SrSnSeO6 (P312, trigonal) by PBEsol → bulk modulus B 101 GPa
ZnSnSb2 (I-42d, tetragonal), +3.6% equibiaxial strain in (001), other strain components zero by LDA → strain energy 25.07 meV atom⁻¹, average in-plane stress (tensile positive) 3.458 GPa
La2Se3 (R-3c, rhombohedral) by PBEsol → lowest q = 0 optical phonon frequency ν_opt (minus sign if imaginary) 44.05 cm-1
Mg4CuGa (I422, tetragonal), +3% equibiaxial strain in (100), other strain components zero by PBEsol (remark: without LO-TO splitting) → top zone-centre optical mode 248 cm-1